cubic Ga5AgS8 (F-43m, no. 216) / DFT-r2SCAN / E_form -0.6 eV per atom
PbBi3S6 (Cmc21) / r²SCAN+rVV10 / E_form -0.3 eV per atom
Tm3Ru2Cd (P4/mmm) / DFT-r2SCAN / E_form -0.5 eV per atom
Sr2Fe2O5 (Fmmm) / r²SCANh / E_form -2.4 eV per atom [lab value: Sr2Fe2O5 (Ima2): formation enthalpy = -509.6 kcal/mol (298 K)]